compound, symmetry, system, theory, remark, result
Ti5V2C3, "R-3m, no. 166", -, LDA, -, density of states within about 0.4 eV of the Fermi level 0.874 states/eV per atom
La3Ni4Si2, "C2/m, no. 12", -, SevenNet-0 (machine-learned potential), -, shear modulus (Hill average) 17.03 GPa; Young's modulus (Hill average) 46.99 GPa; Poisson's ratio (Hill average) 0.379; longitudinal speed of sound in a polycrystal 3.634 km/s; transverse speed of sound in a polycrystal 1.603 km/s; elastic Debye temperature 199.5 K
VWSi4, "P4/mmm, no. 123", "germanium at the silicon position (Ge_Si) (next to 5 Si, 1 V and 4 W), 1 in 16", optB88-vdW, doubtful: it includes the strain energy of another functional's geometry, substitution energy 0.6 eV
B2 rhodium aluminide, "Pm-3m, no. 221", "antimony at the aluminum position (SbAl), 1 in 16", r²SCAN, -, lattice constant a 2.999 Å; mean distance from the doped site to its 8 nearest neighbours 2.624 Å; change in volume per atom 2.124 %
Cu2Ni3Ge2, "R-3m, no. 166", -, MACE-MPA-0 (machine-learned potential), -, bulk modulus 139 GPa
MgHg2Zn2Te5, I-4m2, "(100) surface, 8.9 Å film", GGA-PBEsol, -, surface energy 0.2 J/m2
Mn2SCl2, "C2/m, no. 12", "neutral chlorine-site vacancy (VCl), 30-atom cell, from the pure elements", rVV10, -, formation energy 3.5 eV
SnGeS3, P21/c, "sheet, 1 layer", LDA, -, electron affinity 3.9 eV
VCo3Ga2 (110) surface, "P4/mmm, no. 123", 7.6 Å film, HSE12s, -, density of states within about 0.2 eV of the Fermi level 0.372 states/eV per atom
Ca2Ni2Ge, -, "(100) film, about 9 Å thick (on the ordered crystal's own axes)", HSE03, -, calculated band gap 0.0 eV
Sn3Br2I4, P-3m1, "In substituting for Sn (next to 3 Br and 3 I), 1 in 12", r2SCAN+rVV10, -, substitution energy 0.2 eV
HgZnCd2S4, "Amm2, no. 38", -, GGA-PBEsol, -, bulk modulus 64 GPa
SrIrRh2Ga4, "R-3m, no. 166", -, HSE, -, calculated band gap 0.0 eV
SrPt2In2, "P-1, no. 2", "aluminum at the indium position (AlIn) (4-fold site), 1 in 12", r²SCAN, -, substitution energy -0.4 eV
Hf4Al3, "Cmmm, no. 65", -, r²SCAN, -, lattice constant a 5.325 Å; lattice constant b 9.224 Å; lattice constant c 5.405 Å
L12 Fe3Ge, -, "silicon at the iron position (SiFe), 1 in 24", r²SCAN, doubtful: it includes the strain energy of another functional's geometry, substitution energy 1.8 eV